| Formula | Space group | Case | Method | Remark | Result |
|---|---|---|---|---|---|
| MgCoMnF6 | #163 | - | r2SCAN+U | - | effective density of valence states at 300 K 7.5e+20 per cm³; distance to the next valence band of its spin 0.00 eV; distance to the valence top of the other spin 1.38 eV |
| CaCuAuP | P4/nmm | - | r2SCAN | metallic, and in good metals electrons carry most of the heat | bulk over shear modulus 2.82; longitudinal sound speed 3.96 km/s; transverse sound speed 1.94 km/s; mean sound speed 2.18 km/s; Debye temperature 244 K; minimum lattice thermal conductivity 0.62 W/(m K) |
| LaRuIn2 | #63 | - | r2SCAN | - | colour CIELAB (L*) 74; colour CIELAB (a*) 0.00; colour CIELAB (b*) 0.00; colour CIELAB (C*) 0.00 |
| Pd4InSn | #12 | Sn-119 Mossbauer data | r2SCAN | - | isomer shift against CaSnO3 or SnO2 (Sn) 1.44 mm/s; quadrupole splitting (Sn) -0.32 mm/s; field gradient Vzz (Sn) 3.34 ×10²¹ V/m²; field gradient's asymmetry (Sn) 0.95 |
| Ca4Rh7Bi6 | #229 | - | r2SCAN | - | plasma frequency 2.63 eV; rms Fermi velocity 4.00 ×10⁵ m/s; resistivity times mean free path 30.2 ×10⁻¹⁶ Ω m² |
| C4H4O4Pb | #14 | - | HSE06 | - | calculated least direct gap 4.73 eV; calculated band gap with spin-orbit coupling 4.39 eV; calculated least direct gap with spin-orbit coupling 4.40 eV |
| CaPtV2O8 | #164 | - | r2SCAN | - | electrons per atom (filled shells, Pt 5d) 7.4; band centre from the valence band top (filled shells, Pt 5d) -3.98 eV; electrons per atom (filled shells, V 3d) 3.0; band centre from the valence band top (filled shells, V 3d) -3.68 eV; electrons per atom (filled shells, O 2p) 4.8; band centre from the valence band top (filled shells, O 2p) -2.99 eV |
| CaLaPt4Sn2 | #187 | - | r2SCAN | - | mean Bader basin volume (Ca) 12.7 Å³; mean Bader basin volume (La) 20.4 Å³; mean Bader basin volume (Pt) 24.1 Å³; mean Bader basin volume (Sn) 20.3 Å³ |